Calculated properties

Be2SrP2 (space group I4/mmm) by HSE06 -> computed E_g 1.32 eV
W2SeSI2 (space group Imm2) by HSE06 -> computed E_g 2.00 eV
MgSO4 (magnesium sulfate) (space group Cmcm) by an optimally tuned hybrid -> computed E_g 10.10 eV
CrBO3 (chromium borate) (space group C2/m) by PBE -> computed E_g 0.47 eV
CrNiF4 (space group Cmmm) by r2SCAN+U -> computed E_g 1.33 eV
LuOF (space group P4/nmm) by HSE06 -> computed E_g 6.30 eV
WICl (space group P-1) by HSE06 -> computed E_g 2.60 eV
1T-silicon ditelluride (space group P-3m1) by r2SCAN+rVV10 -> computed E_g 0.00 eV
Be2B2O5 (space group C2/c) by HSE06 -> computed E_g 8.25 eV
Pb2Fr5F9 (space group I4/mmm) by HSE06 -> computed E_g 4.03 eV
Ti2FeB2 (space group Cmmm) by r²SCAN -> computed E_g 0.00 eV
InGa4BiSb4 (space group I-4) by HSE06 -> computed E_g 0.30 eV